{"formula": "Cd4SSeTe2", "sg": "Pm", "xc": "MACE-MPA-0 (machine-learned potential)", "bulk elastic modulus [GPa]": 38}
{"formula": "C₆Si₃TaZr₂", "sg": "No. 156", "xc": "PET-MAD-S 1.6 (machine-learned potential)", "bulk elastic modulus [GPa]": 182}
{"formula": "CHfTa", "sg": "No. 156", "xc": "MACE-MPA-0 (machine-learned potential)", "bulk elastic modulus [GPa]": 180}
{"formula": "beta-tritin tetranitride", "xc": "GGA-PBE", "bulk elastic modulus [GPa]": 107, "experimental value": "Sn3N4 (γ, spinel, Fd-3m): bulk modulus 149 GPa (equation of state)"}
{"formula": "rocksalt vanadium(IV) carbide", "sg": "No. 225", "xc": "GGA-PBE", "bulk elastic modulus [GPa]": 307}
{"formula": "magnesium tin nitride (MgSnN₂)", "sg": "No. 187", "xc": "PET-OMat-S (machine-learned potential)", "bulk elastic modulus [GPa]": 131}
{"formula": "NaTiAs", "sg": "P4/nmm", "xc": "GGA-PBEsol", "bulk elastic modulus [GPa]": 45}
{"formula": "O₆Sr₂TiZr", "sg": "No. 38", "xc": "MACE-MPA-0 (machine-learned potential)", "bulk elastic modulus [GPa]": 123}